[r2SCAN+rVV10] amorphous silicon oxycarbide with 9% C and no H (modelled as Si42C10O64), reaction Si-C + H2S → Si-SH + H-C of one molecule with one Si-C bond, at one 1.94 Å bond picked for a low transition state, with the attacked Si bonded to 3 O and 1 C, and the leaving C to 4 Si at angles of 106°, 110° and 114° to the bond (remark: not checked against measurements; the glass is a bond-switching model): energy of the molecule beside the bond before it reacts (relative to the free gas and the empty glass) = -0.51 eV
[PBE0-D3(BJ) on r2SCAN+rVV10 geometries] Hf₂Si₂O₅N₂ (amorphous), reaction Hf-O + H2 → Hf-H + H-O of one molecule with one Hf-O bond, attack on Hf (linked to 6 O, 1 N) with O leaving (linked to 1 Si, 2 Hf, at 98° and 121° to the breaking bond), for one representative linkage of 2.17 Å (remark: not checked against measurements; a learned potential made the glass; the search is unsure in glasses with a metal): energy of the molecule beside the bond before it reacts (relative to the free gas and the empty glass) = 0.22 eV
[r2SCAN on r2SCAN+rVV10 geometries] Zn₂SiO₄ (amorphous), reaction Si-O + H2 → Si-H + H-O of one molecule with one Si-O bond, single site picked for low TS energy, d(Si–O) = 1.62 Å, attacked Si coordination 4 O, leaving O coordination 1 Si + 2 Zn, angles to the bond at that O = 120°, 141° (remark: not checked against measurements; a learned potential made the glass; the search is unsure in glasses with a metal): energy of the molecule beside the bond before it reacts (relative to the free gas and the empty glass) = 0.54 eV
[rev-vdW-DF2 on r2SCAN+rVV10 geometries] BSG oxide with a 4:15 B-to-Si atomic ratio (simulation cell Si₃₀B₈O₇₂), reaction B-O + HCl → B-Cl + H-O of one molecule with one B-O bond, one reaction site chosen for a low transition state: 1.36 Å bond, attacked B 3-fold coordinated by O, leaving O linked to 1 B and 1 Si at 138° from the bond (remark: not checked against measurements; the glass is a bond-switching model): energy of the molecule beside the bond before it reacts (relative to the free gas and the empty glass) = -0.42 eV
[rev-vdW-DF2 on r2SCAN+rVV10 geometries] hydrogenated amorphous carbon (a-C:H) with 36% H (modelled as C96H54), reaction C=C + HCl → C(Cl)-CH of one molecule with one C=C bond, at one 1.34 Å bond picked for a low transition state, with the attacked C bonded to 3 C, and the double bond's other C to 1 H and 2 C at angles of 110° and 126° to the bond (remark: not checked against measurements; the glass is a bond-switching model): energy of the molecule beside the bond before it reacts (relative to the free gas and the empty glass) = -0.24 eV
[PBE0-D3(BJ) on r2SCAN+rVV10 geometries] a-SiOₓ (x = 1.5, Si₄₄O₆₆ model), reaction Si-O + H2 → Si-H + H-O of one molecule with one Si-O bond, at one 1.65 Å bond picked for a low product, with the attacked Si bonded to 2 O and 2 Si, and the leaving O to 2 Si at an angle of 153° to the bond (remark: not checked against measurements; the glass is a bond-switching model): energy of the molecule beside the bond before it reacts (relative to the free gas and the empty glass) = 0.02 eV
[rev-vdW-DF2 on r2SCAN+rVV10 geometries] WO₃ (amorphous), reaction W-O + H2 → W-H + H-O of one molecule with one W-O bond, single typical site: bond length 1.83 Å, W under attack with 6 O neighbors, departing O with 2 W neighbors and a bond angle of 112° (remark: not checked against measurements; a learned potential made the glass; its cells are open ones, with large voids; the search is unsure in glasses with a metal): energy of the molecule beside the bond before it reacts (relative to the free gas and the empty glass) = -0.10 eV
[r2SCAN on r2SCAN+rVV10 geometries] hydrogenated a-Si containing 10 atomic percent hydrogen (represented by H₁₂Si₁₀₈), reaction Si-H + H2S → Si-SH + H2 of one molecule with one Si-H bond, typical bond of 1.49 Å, target Si with 1 H and 3 Si neighbours, departing H with 1 Si neighbours (remark: not checked against measurements; a learned potential made the glass; other bonds change too; some cells of the glass have a lower form): energy of the molecule beside the bond before it reacts (relative to the free gas and the empty glass) = 1.80 eV
[r2SCAN+rVV10] As₂Se₃ (amorphous), reaction Se-Se + H2 → Se-H + H-Se of one molecule with one Se-Se bond, chosen typical bond 2.36 Å, attacked Se 1×Se + 1×As, leaving Se 1×Se + 1×As at 108° to the bond (remark: not checked against measurements; a learned potential made the glass): energy of the molecule beside the bond before it reacts (relative to the free gas and the empty glass) = 0.55 eV
[PBE0-D3(BJ) on r2SCAN+rVV10 geometries] amorphous GeSe, reaction Ge-Se + HF → Ge-F + H-Se of one molecule with one Ge-Se bond, at one 2.4 Å bond picked as typical, with the attacked Ge bonded to 2 Se and 2 Ge, and the leaving Se to 2 Ge at an angle of 96° to the bond (remark: not checked against measurements; a learned potential made the glass): energy of the molecule beside the bond before it reacts (relative to the free gas and the empty glass) = -0.30 eV
[rev-vdW-DF2 on r2SCAN+rVV10 geometries] hydrogenated amorphous SiC with 42 atomic percent hydrogen (simulated as Si₄₀C₄₄H₆₀), reaction Si-CH3 + HBr → Si-Br + CH4 of one molecule with one Si-CH3 bond, for one 1.88 Å bond chosen for a low-energy transition state, attacked Si bonded to 4 C, leaving C bonded to 3 H and 1 Si at 106°, 108° and 120° to that bond (remark: not checked against measurements; the glass is a bond-switching model): energy of the molecule beside the bond before it reacts (relative to the free gas and the empty glass) = 0.63 eV
[r2SCAN+rVV10] a-SiCN:H (21 at.% H, Si₄₆N₃₂C₂₆H₂₈), reaction Si-H + H2 → Si-H + H2 of one molecule with one Si-H bond, for cleavage of one typical Si–H bond of length 1.49 Å, Si center bound to 1 H, 1 N and 2 C, departing H bound to 1 Si (remark: not checked against measurements; the glass is a bond-switching model; this glass's gap and easiest reactions may be those of defects): energy of the molecule beside the bond before it reacts (relative to the free gas and the empty glass) = 0.14 eV
[rev-vdW-DF2 on r2SCAN+rVV10 geometries] amorphous Al3O3N, reaction Al-O + HBr → Al-Br + H-O of one molecule with one Al-O bond, at one 1.84 Å bond picked as typical, with the attacked Al bonded to 4 O and 1 N, and the leaving O to 3 Al at angles of 95° and 122° to the bond (remark: not checked against measurements; a learned potential made the glass; other bonds change too; the search is unsure in glasses with a metal): energy of the molecule beside the bond before it reacts (relative to the free gas and the empty glass) = 3.98 eV
[rev-vdW-DF2 on r2SCAN+rVV10 geometries] borophosphosilicate glass (BPSG) with 3 B and 2 P atoms per 14 Si atoms (Si₂₈B₆P₄O₇₅ cell), reaction Si-O + CH3OH → Si-OCH3 + H-O of one molecule with one Si-O bond, single typical site: bond length 1.62 Å, Si under attack with 4 O neighbors, departing O with 2 Si neighbors and a bond angle of 143° (remark: not checked against measurements; the glass is a bond-switching model): energy of the molecule beside the bond before it reacts (relative to the free gas and the empty glass) = 0.22 eV